First-principles data

rev-vdW-DF2 run on Sn2AsBr in Pmn21, +1% biaxial strain in the (010) plane finished: unit-cell edge length a = 4.223 Å, unit-cell parameter b = 11.44 Å, c-axis length = 4.919 Å, calculated density = 5.481 g/cm^3, mean NN distance = 2.788 Å, shortest bond length from Br to its first coordination sphere = 2.923 Å
PET-OMat-S (machine-learned potential) run on tetragonal Al6Ni2PtRh3 in P4mm finished: elastic stiffness coefficient c44 = 102.6 GPa, Hill-averaged Poisson ratio = 0.325, longitudinal sound speed in the polycrystalline material = 5.743 km/s, transverse elastic wave velocity in the polycrystal = 2.922 km/s, θ_D from elastic constants = 412.1 K